Simulation summary

crystal	space group	method	result	experiment
Zr<sub>2</sub>N<sub>2</sub>Te	#139	r²SCAN+rVV10	ρ 6.49 g cm⁻³; energy above the convex hull of competing phases 76 meV/atom; atomisation energy per atom 6.44 eV per atom	-
CaLa2Y2W2O12	C2/m	DFT (r2SCAN)	ρ 6.47 g cm⁻³; energy above the convex hull of competing phases 33 meV/atom; atomisation energy per atom 6.86 eV per atom	-
Bi<sub>2</sub>ZnO<sub>4</sub>	#14	r²SCAN+rVV10	ρ 8.63 g cm⁻³; energy above the convex hull of competing phases 38 meV/atom; atomisation energy per atom 3.99 eV per atom	-
Pb<sub>8</sub>Zr<sub>7</sub>TcO<sub>23</sub>F	#1	DFT (r2SCAN)	ρ 7.99 g cm⁻³; atomisation energy per atom 5.91 eV per atom	-
SiO<sub>2</sub>	#72	DFT (r2SCAN)	ρ 2.57 g cm⁻³; energy above the convex hull of competing phases -386 meV/atom; atomisation energy per atom 6.47 eV per atom	SiO2 (amorphous, fused quartz fiber): density = 2.2 g/cm³; SiO2 (quartz, P3121): cohesive energy = 6.395 eV per atom (0 K)
HfTa<sub>2</sub>B<sub>2</sub>	#136	DFT (r2SCAN)	ρ 14.20 g cm⁻³; energy above the convex hull of competing phases 58 meV/atom; atomisation energy per atom 7.58 eV per atom; DOS(E<sub>F</sub>) 0.41 per eV per atom	-
Cu<sub>3</sub>PS<sub>4</sub>	#31	DFT (r2SCAN)	ρ 4.24 g cm⁻³; energy above the convex hull of competing phases -64 meV/atom; atomisation energy per atom 3.73 eV per atom	-
GdMg<sub>15</sub>PSe<sub>15</sub>	#107	DFT (r2SCAN)	ρ 4.32 g cm⁻³; energy above the convex hull of competing phases 176 meV/atom	-
Mg<sub>4</sub>Ga<sub>2</sub>N	#141	DFT (r2SCAN)	ρ 3.69 g cm⁻³; energy above the convex hull of competing phases -2 meV/atom; atomisation energy per atom 2.91 eV per atom; DOS(E<sub>F</sub>) 0.11 per eV per atom	-
AgGaTeSe	#24	r²SCAN+rVV10	ρ 5.86 g cm⁻³; energy above the convex hull of competing phases 15 meV/atom; atomisation energy per atom 3.25 eV per atom	-
RaSr<sub>2</sub>Ge<sub>2</sub>Si<sub>2</sub>Se	#108	r²SCAN+rVV10	ρ 4.89 g cm⁻³; energy above the convex hull of competing phases 51 meV/atom; atomisation energy per atom 4.18 eV per atom	-
Li6MgHf2Zr2N8	R-3m	DFT (r2SCAN)	ρ 6.10 g cm⁻³; energy above the convex hull of competing phases 7 meV/atom; atomisation energy per atom 5.27 eV per atom	-
KV<sub>3</sub>S<sub>6</sub>	#189	DFT (r2SCAN)	ρ 2.91 g cm⁻³; energy above the convex hull of competing phases -5 meV/atom; atomisation energy per atom 4.48 eV per atom	-
LaPd<sub>4</sub>Te<sub>2</sub>	#136	DFT (r2SCAN)	ρ 9.59 g cm⁻³; energy above the convex hull of competing phases -22 meV/atom; atomisation energy per atom 4.36 eV per atom; DOS(E<sub>F</sub>) 0.55 per eV per atom	-
Hg2CdBe3Te6	C2	r²SCAN+rVV10	ρ 6.52 g cm⁻³; atomisation energy per atom 2.81 eV per atom	-
Li<sub>3</sub>Zn<sub>4</sub>AsS<sub>8</sub>	#81	DFT (r2SCAN)	ρ 3.20 g cm⁻³; energy above the convex hull of competing phases 55 meV/atom; atomisation energy per atom 3.23 eV per atom	-